Computed values

transition-state theory on HSE06-D3(BJ)//r²SCAN+rVV10 (no better than guessing on published processes) run on model W native-oxide surface (amorphous WO₃, 4.1 OH sites/nm²) with respect to amorphous SiO₂ (4.1 OH sites/nm²), initial uptake of dicarbonyl(cyclopentadienyl)(ethyl)ruthenium with no inhibitor, precursor supplied at 10 Pa (remark: r2SCAN+rVV10 missed its lab check on sticking probabilities; first steps on ideal surfaces, not a film's selectivity; one patch of a glass that a learned potential made; the slab has a lower form; this approach missed its lab check on selectivity; uptake on SiO2 is rough; uptake on oxidised W may be too low) finished: decades of uptake selectivity, oxidised W over SiO₂, at 150 °C = 3.0, decades of uptake selectivity, oxidised W over SiO₂, at 250 °C = 2.5, decades of uptake selectivity, oxidised W over SiO₂, at 350 °C = 2.1